First-principles data

At the r²SCAN+rVV10 level, rutile-type IrO2 (110) on top of defect chalcopyrite ZnIn2Te4 (100) shows a minimum atom–atom distance between film and substrate of 1.97 Å and an interfacial dipole of 0.83 eV.